Crystal  System  Functional  Result
first intermediate along the aqueous acid-hydrolysis pathway, with H$_3$O⁺, for the Si-O bond of Si(OH)$_3$-OSi(OH)$_2$F (SiO$_2$ cluster)  3 further explicit waters, etchant at 1 mol/L, associative path; at this point: adduct  B3LYP-D4/C-PCM  Si-O distance (bond to the leaving group) 1.642 Å
first transition state (TS1) in the aqueous reaction of H2O with SiH$_2$(GeH$_3$)-OH (SiGe model cluster, Si-O bond cleavage)  3 further explicit waters, in pure water, associative path; at this point: Si-O forms and 2 H transfers  B3LYP-D4/C-PCM  Si-O distance (bond to the leaving group) 1.832 Å; magnitude of the imaginary frequency 383 cm-1; Si-O distance (forming bond) 1.863 Å; angle between the forming bond and the bond to the leaving group 169 degrees
third transition structure in the aqueous H$_2$O$_2$ etching of the Si-O bond of SiF$_3$-OSiH$_3$, a SiO$_2$ cluster model, with the O-O bond of H$_2$O$_2$ left whole  3 further explicit waters, etchant at 1 mol/L, associative path; at this point: Si-O forms and H transfer  B3LYP-D4/C-PCM  Si-O distance (bond to the leaving group) 1.791 Å; magnitude of the imaginary frequency 420 cm-1; Si-O distance (forming bond) 2.383 Å; angle between the forming bond and the bond to the leaving group 81 degrees
intermediate state in Si-O bond cleavage by F⁻(aq) in SiO$_2$ modeled as the cluster Si(OH)$_2$F-OSiH$_3$  4 further explicit waters, etchant at 1 mol/L, associative path; at this point: adduct  B3LYP-D4/C-PCM  Si-O distance (bond to the leaving group) 1.665 Å
TS2 for Si–O bond cleavage in SiF$_3$-OSiH$_3$ (SiO$_2$ cluster model) by aqueous HF$_2$⁻  4 further explicit waters, etchant at 1 mol/L, associative path; at this point: Si-F forms and 3 H transfers  B3LYP-D4/C-PCM  Si-O distance (bond to the leaving group) 1.701 Å; magnitude of the imaginary frequency 65 cm-1; Si-F distance (forming bond) 2.451 Å; angle between the forming bond and the bond to the leaving group 81 degrees
the second intermediate in the aqueous cleavage of the Si-N bond of Si(NH2)2F-NHSiH3 (a cluster model of silicon nitride) by HF2⁻  6 further explicit waters, etchant at 1 mol/L, associative path; at this point: adduct  B3LYP-D4/C-PCM  Si-O distance (new bond) 1.946 Å; angle between the new bond and the bond to the leaving group 172 degrees
the third transition state in the aqueous cleavage of the Si-O bond of Si(OH)F2-OSi(OH)3 (a cluster model of SiO2) by F⁻ with NH4⁺  3 further explicit waters, etchant at 1 mol/L, its parts already together, associative path; at this point: 3 H transfers  B3LYP-D4/C-PCM  Si-O distance (bond to the leaving group) 1.823 Å; magnitude of the imaginary frequency 580 cm-1
the fourth transition state in the aqueous cleavage of the Si-O bond of Si(OH)2F-OSiH3 (a cluster model of SiO2) by water  4 further explicit waters, in pure water, associative path; at this point: Si-O breaks  B3LYP-D4/C-PCM  Si-O distance (bond to the leaving group) 2.182 Å; magnitude of the imaginary frequency 112 cm-1
the second transition state in the aqueous cleavage of the Si-O bond of Si(OSiH3)(CH3)2-OSiH3 (a cluster model of a low-k organosilicate) by water (helped by NH3)  3 further explicit waters, etchant at 1 mol/L, associative path; at this point: Si-O breaks  B3LYP-D4/C-PCM  Si-O distance (bond to the leaving group) 2.289 Å; magnitude of the imaginary frequency 138 cm-1
second transition state in the aqueous cleavage of the Si-O bond of Si(NH2)3-OSiH3 (a cluster model of silicon oxynitride) by water (helped by NH3)  3 further explicit waters, etchant at 1 mol/L, associative path; at this point: H transfer  B3LYP-D4/C-PCM  Si-O distance (bond to the leaving group) 1.783 Å; magnitude of the imaginary frequency 1023 cm-1
first transition state in the aqueous cleavage of the Si-O bond of Si(OH)3-OSi(NH2)3 (a cluster model of silicon oxynitride) by water (helped by H3PO4)  3 further explicit waters, etchant at 1 mol/L, associative path; at this point: Si-O forms and 2 H transfers  B3LYP-D4/C-PCM  Si-O distance (bond to the leaving group) 1.731 Å; magnitude of the imaginary frequency 561 cm-1; Si-O distance (forming bond) 1.794 Å; angle between the forming bond and the bond to the leaving group 177 degrees
first intermediate on the HF$_2$⁻ route, with NH$_4$⁺, for aqueous cleavage of the Si–O bond of Si(OSiH$_3$)(OH)$_2$–OH (cluster model of SiO$_2$)  3 further explicit waters, etchant at 1 mol/L, its parts already together, associative path; at this point: adduct  B3LYP-D4/C-PCM  Si-O distance (bond to the leaving group) 1.691 Å; Si-F distance (new bond) 1.765 Å; angle between the new bond and the bond to the leaving group 89 degrees
the first transition state in the aqueous cleavage of the Si-O bond of Si-OH at a corner of the cage Si4O6, whose other corners bear H (a cluster model of SiO2) by water  3 further explicit waters, in pure water, associative path; at this point: Si-O forms  B3LYP-D4/C-PCM  Si-O distance (bond to the leaving group) 1.622 Å; magnitude of the imaginary frequency 115 cm-1; Si-O distance (forming bond) 2.321 Å; angle between the forming bond and the bond to the leaving group 80 degrees
the second transition state in the aqueous cleavage of the Si-O bond of SiF3-OSiH3 (a cluster model of SiO2) by H3PO4  1 further explicit water, etchant at 1 mol/L, associative path; at this point: Si-O forms  B3LYP-D4/C-PCM  Si-O distance (bond to the leaving group) 1.703 Å; magnitude of the imaginary frequency 54 cm-1; Si-O distance (forming bond) 2.422 Å; angle between the forming bond and the bond to the leaving group 82 degrees
the second intermediate in the aqueous cleavage of the Si-O bond of Si(CF3)(OH)2-OSiH3 (a cluster model of a low-k film or a silane's monolayer) by acid hydrolysis with H3O⁺  3 further explicit waters, etchant at 1 mol/L, associative path; at this point: adduct  B3LYP-D4/C-PCM  Si-O distance (bond to the leaving group) 1.831 Å
the second transition state in the aqueous cleavage of the Si-O bond of Si(OH)2F-OSi(OH)3 (a cluster model of SiO2) by F⁻  4 further explicit waters, etchant at 1 mol/L, associative path; at this point: Si-O breaks  B3LYP-D4/C-PCM  Si-O distance (bond to the leaving group) 2.562 Å; magnitude of the imaginary frequency 68 cm-1